Calculated properties

bond cleavage in TaCl3* yielding TaCl2* + Cl* on ε-TaN(10-11) terminated by N atoms; r2SCAN+rVV10//rev-vdW-DF2 (remark: the same calculation in rev-vdW-DF2 missed its lab check); activation energy from the adsorbed reactant: 0.28 eV; apparent activation energy relative to the gas-phase reactant: -5.60 eV
alpha-quartz SiO2 [P3221], B on Si's site next to a vacancy of O, charge 0, C1 symmetry, local vibrational mode: the highest of 4, mainly a stretch of O-B; HSE06 at r2SCAN's lattice (remark: its lab check passed, but had no case like this); mode frequency (harmonic): 1387 cm^-1
W [Im-3m, no. 229], random distribution of P on the W sublattice, N_defects/N_sites = 12.0/100; GGA-PBEsol; density of states at the Fermi level: 0.49 states/(eV atom)
CH3O* → HCHO* + H* on the Si-terminated TaSi2(10-12) surface; RPBE//rev-vdW-DF2; activation energy from the adsorbed reactant: 1.63 eV
gaseous TeS2, name: tellurium disulfide; ωB97M-V//ωB97X-D3(BJ); adiabatic electron affinity (EA_a): 2.77 eV
gas-phase reaction [GaCl2(OAc)]2 → 2 GaCl2(OAc); a collision-limit estimate on CCSD(T)//PBE0-D3(BJ) (remark: not checked against measurements); log10(k∞,max/s⁻¹) at 200 °C: 9.2; log10(k∞,max/s⁻¹) at 300 °C: 11.2; log10(k∞,max/s⁻¹) at 400 °C: 12.7
O-site Cl dopant in low-density a-InGaZnO4 (4.75 g/cc); HSE06 (relaxed in HSE06) (remark: a learned potential made the glass; not checked against measurements; the sites that gave a value needn't be typical); σ(ΔE_rxn) over sites for filling V_O from ½Cl2 (q = 0 → +1, E_F = E_C): 0.39 eV; σ(ΔE_rxn) over sites for filling V_O from ½Cl2 (q = +2 → +1, E_F = E_C): 0.84 eV
single Au atom on unsupported pristine single-layer graphene at 2% equibiaxial tensile strain, at the energy maximum along the penetration reaction coordinate; r2SCAN+rVV10; distance of the atom from the monolayer mid-plane: 0.76 Å; Au Bader charge: 0.45 e; Au magnetic moment (Hirshfeld): 0.09 Bohr magnetons; total magnetisation: 1 Bohr magnetons; closest Au–C distance: 2.02 Å; structural deformation energy of the sheet: 13.97 eV
a-Si3N4 with 4.3 NH2/nm² and 4.3 NH/nm², reaction N-H* + Ru(tmm)(CO)3 → N-Ru(CO)3(tmm·H)* (Ru(tmm)(CO)3 = tricarbonyl(trimethylenemethane)ruthenium) at a full inhibitor layer of butyltrihydroxysilane (bound by Si(nBu)(OH)3 + NH2* → SiC4H11O3* + NH3; 3.4 per nm²), less one molecule per cell,, supercell area 1.16 nm², p_gas = 10 Pa; transition-state theory on HSE06-D3(BJ)//r2SCAN+rVV10 (remark: not checked against measurements; its edge-sharing tetrahedra may be unusually reactive; one patch of a glass that a learned potential made; the product can fall back, so it assumes a further step that takes 1 s; the reference layer relaxed to a lower form; the slab has a lower form; with estimated vibrations); lg(r_net / s⁻¹) per site, competing pathways excluded, T = 150 °C: -22.2; lg(r_net / s⁻¹) per site, competing pathways excluded, T = 250 °C: -20.6; lg(r_net / s⁻¹) per site, competing pathways excluded, T = 350 °C: -19.4
interstitial H in amorphous In-Ga-Zn oxide (In:Ga:Zn = 2:1:2), 161-atom sample no. 3, Fermi level at the conduction band minimum, against ½H2; HISS (remark: a learned potential made the glass; the activation energy is too high, to judge by measurements); formation plus migration energy for long-range diffusion, from the lowest-energy site, charge state +1: 0.30 eV
monoclinic HfO2, interstitial carbon, μ_tot(q = 0) = 0 μB, μ_tot(q = -1) = 1 μB, q = 0 in a metastable atomic configuration; r²SCAN (remark: one charge is never the lowest (negative U); from an extrapolated curve; such barriers missed their lab check, and real ones can be far lower); electron capture barrier E_b (classical, CCD, initial charge state q = 0): 0.01 eV
Cl transfer to the surface (Si2Cl6* → SiCl2SiCl3* + Cl*) on the Si-terminated CoSi2(111) slab with a preadsorbed Co layer of 2.7 atoms nm⁻², slab area 1.12 × 10⁻¹⁴ cm² per cell; optB88-vdW//rev-vdW-DF2 (remark: not checked against measurements; an adsorbate has partly split); reaction energy for separately adsorbed reactants and products: -1.60 eV
Cu2HfIn [Fm-3m, no. 225]; r2SCAN + Boltzmann transport with electron-phonon scattering (remark: this method missed its lab check on Hall coefficients for a constant mean free path); low-field ordinary Hall constant at 295 K (positive if hole-like): -2.77 ×10⁻¹⁰ m³/C; 295 K carrier Hall mobility (phonon scattering only): 22 cm²/(V s)
Ru(0001) with 1.0 F per nm² on its terrace, etch step *RuF3 + *F → RuF4(g) (the Ru is an adatom, and takes F from the terrace), 1.01 nm² cell; r2SCAN+rVV10 (remark: a structure isn't fully relaxed); interatomic Ru-F distance in the activated complex (bond made by the reaction): 2.12 Å; Ru-F distance at the transition state, a bond that the reaction breaks, shorter of two: 3.06 Å; Ru-F distance at the transition state, a bond that the reaction breaks, longer of two: 4.64 Å; lower bound on ν‡, the imaginary frequency at the saddle point: 91 cm^-1
NbC [Fm-3m, no. 225], ruthenium diffusing interstitially; HSE06 on r2SCAN geometries (remark: not checked against measurements; a hybrid on so coarse a k-mesh is unreliable in a metal); migration barrier in all three dimensions: 1.10 eV
4-layer stack of BN in Ab Bc Cb Ba stacking, stacking notation starts at the bottom, capitals mark anions; HSE06 on r2SCAN+rVV10 geometries (remark: not checked against measurements); layer-projected weight of the conduction band minimum (CBM) on layer 1 from the bottom: 10 %; layer-projected weight of the conduction band minimum (CBM) on layer 2 from the bottom: 34 %; layer-projected weight of the conduction band minimum (CBM) on layer 3 from the bottom: 40 %; layer-projected weight of the conduction band minimum (CBM) on layer 4 from the bottom: 15 %
Co [P6_3/mmc, no. 194], suspended (0001)-oriented film, 2.97 nm in thickness,, number of atomic layers: 15, T: 300 K, transport axis: [1-100]; GGA-PBEsol (remark: not checked against measurements); width-normalized ballistic conductance at ΔE_F = -0.2 eV: 40.7 G₀/nm; width-normalized ballistic conductance at ΔE_F = -0.1 eV: 41.4 G₀/nm; width-normalized ballistic conductance at ΔE_F = +0.1 eV: 43.3 G₀/nm; width-normalized ballistic conductance at ΔE_F = +0.2 eV: 45.2 G₀/nm
gaseous InH(OH), name: hydrido(hydroxo)indium; CCSD(T)//ωB97X-D3(BJ) (remark: not checked against measurements); VIE: 8.01 eV; ionization energy (adiabatic): 7.11 eV; vertical electron affinity: 1.36 eV; adiabatic electron affinity (EA_a): 1.77 eV; vertical electron detachment energy of the anion: 2.15 eV
NiSi2 [Fm-3m, no. 225], beryllium atom occupying a nickel lattice site; r²SCAN (remark: not checked against measurements); triply degenerate eigenvalue of the elastic dipole tensor (> 0 for dilatation of the crystal): 1.6 eV
dissociation of an isolated NbO2Br molecule into NbO2 and Br⁻ upon capture of a free electron; ωB97M-V//ωB97X-D3(BJ) (remark: not checked against measurements); 0 K thermochemical limit for the reaction: 0.85 eV
Ti3Si [P4_2/n, no. 86]; RPBE//rev-vdW-DF2; heat of formation: -0.49 eV atom⁻¹
gas-phase reaction Al(Me-amd)(CH3)2 → Al(Me-amd) + C2H6, Me-amd: N,N'-dimethylacetamidinate; r2SCAN-D4//PBE0-D3(BJ) (remark: not checked against measurements); molar reaction enthalpy at 298 K: 199.9 kJ/mol
F⁻ formation from gaseous C2F5CH=CH2 by electron-induced ion-pair dissociation, leaving CH2CHCF2CF2⁺, parent molecule: 3,3,4,4,4-pentafluoro-1-butene; r2SCAN-D4//ωB97X-D3(BJ) (remark: not checked against measurements); 0 K thermochemical limit for the reaction: 10.22 eV
In-Ga-Zn oxide (amorphous, 10:1:1 metal atomic ratio), In atom (bonded to 5 O at 2.06 to 2.33 Å), non-defective cell, melt-quench realization 1; r2SCAN with semicore states (remark: such values missed their lab check, which had only other elements; a learned potential made the glass; the sign means little, as η is near 1); ¹¹⁵In NQCC (C_Q): -348 MHz
AlClF2* → AlClF* + F* on the Al-terminated Al3Ti(110) surface; harmonic transition-state theory on r2SCAN+rVV10//rev-vdW-DF2 (remark: the same calculation in rev-vdW-DF2 missed its lab check on barriers); log10 of the forward rate constant in s⁻¹ at 200 °C: 5.2; log10 of the forward rate constant in s⁻¹ at 300 °C: 6.6; log10 of the forward rate constant in s⁻¹ at 400 °C: 7.6; log10 of the backward rate constant in site⁻¹ s⁻¹ at 300 °C and unit coverages: 11.1; log₁₀ of the surface reaction probability per collision from the gas phase at 300 °C: 0.0
one added water molecule (whole or as two hydroxyls) in amorphous In-Zn oxide (In:Zn = 1:1), at a site beside a void where it rests at charge 0 as two hydroxyls, with O bonded to Zn at 1.99 Å, Zn at 2.10 Å, In at 2.30 Å, and O bonded to In at 2.15 Å, In at 2.23 Å; HSE06 (relaxed in HSE06) (remark: a learned potential made the glass; not checked against measurements, and a related check on crystals missed; one site in one model); dissociation energy ΔE_diss (intact molecule → two hydroxyls): -0.46 eV
gas-phase reaction e + Te(SiH3)Cl → SiH3⁺ + TeCl + 2e; CCSD(T)//ωB97X-D3(BJ) (remark: not checked against measurements); 0 K thermochemical limit for the reaction: 10.58 eV
InAs [F-43m, no. 216], substitutional Si on the As sublattice at an anti-phase boundary on (110), after in-plane rigid-body translation from the ideal configuration, in the -1 charge state; r²SCAN; Q_Bader(Si), site nearest the fault plane: 0.01 e; d_min(Si–X) at the site nearest the fault plane, X = any neighboring atom: 2.387 Å; net atomic charge of Si from Bader analysis, far from the fault: -0.43 e; distance between Si and its closest neighboring atom, far from the fault: 2.558 Å
amorphous InGaZn4O7 capped with amorphous HfO2, In atom (bonded to 6 O at 2.14 to 2.38 Å; 4.6 Å into the amorphous InGaZn4O7 from the interface) in a stack; PBEsol ΔSCF on HSE06 geometries (remark: atoms' shifts narrowly missed their lab check; one small model of the interface); In 3d XPS peak shift towards higher binding energy from the average position inside the amorphous InGaZn4O7: 0.02 eV; initial-state contribution to the In 3d core-level shift relative to the mean line inside the amorphous InGaZn4O7: 0.04 eV; final-state (relaxation) component of the In 3d chemical shift referenced to the mean peak position inside the amorphous InGaZn4O7: -0.02 eV
C at the symmetric Σ11 (113)[1-10] tilt GB in face-centered cubic Cu, interstitial impurity, 1.18 impurity atoms per nm²; PBEsol + Landauer transport (remark: the same calculation in r2SCAN missed its lab check on pure metals' clean boundaries); ΔRA relative to the clean boundary: 0.142 fΩ m²; RA product: 0.207 fΩ m²; electron reflection coefficient R (mean): 19.1 %; Landauer conductance per unit area: 0.9201 ×10¹⁵ S/m²
Mo(110)-(2×1)-O surface (0.5 ML, threefold hollow sites), reaction H2 → H* + H* (dissociative adsorption), slab model with a 1.12 nm² lateral cell; r2SCAN+rVV10; R(H-H) in the transition-state geometry, bond broken: 1.00 Å; lower bound on the imaginary vibrational wavenumber of the transition state: 576 cm^-1
He + Ne system (two neutral atoms in free space), lowest-lying state found, taken as positive with the positive pole at Ne; scalar-relativistic r2SCAN; μ at 1.2 Å separation: 0.36 D; μ at 1.3 Å separation: 0.23 D; μ at 1.4 Å separation: 0.14 D; μ at 1.5 Å separation: 0.09 D; μ at 1.6 Å separation: 0.06 D; μ at 1.8 Å separation: 0.02 D